{"formula": "CoTaNbO6", "sg": "P42nm", "xc": "hybrid DFT (HSE06)", "calculated minimum direct energy gap [eV]": 3.50, "calculated band gap with SOC [eV]": 3.45}
{"formula": "KPbPtBr6", "sg": "P1", "xc": "hybrid DFT (HSE06)", "calculated minimum direct energy gap [eV]": 1.65}
{"formula": "Bi2SnTe4", "sg": "R-3m", "xc": "hybrid DFT (HSE06)", "calculated minimum direct energy gap [eV]": 0.84, "calculated band gap with SOC [eV]": 0.00}
{"formula": "InSe3", "sg": "P1", "xc": "hybrid DFT (HSE06)", "calculated minimum direct energy gap [eV]": 0.98, "calculated band gap with SOC [eV]": 0.93}
{"formula": "AuV2O6", "sg": "C2/c", "xc": "hybrid DFT (HSE06)", "calculated minimum direct energy gap [eV]": 1.40, "calculated band gap with SOC [eV]": 1.36}
{"formula": "C12H26Cl4N2O2Pt", "sg": "P-1", "xc": "hybrid DFT (HSE06)", "calculated minimum direct energy gap [eV]": 3.59, "calculated band gap with SOC [eV]": 3.55, "calculated lowest direct energy gap with spin–orbit effects [eV]": 3.55}
{"formula": "Na3LiSn2O6", "sg": "C2/m", "xc": "hybrid DFT (HSE06)", "calculated minimum direct energy gap [eV]": 4.72, "calculated band gap with SOC [eV]": 4.59, "calculated lowest direct energy gap with spin–orbit effects [eV]": 4.71}
{"formula": "Bi3AmRu4O14", "sg": "R-3m", "xc": "hybrid DFT (HSE06)", "calculated minimum direct energy gap [eV]": 1.01}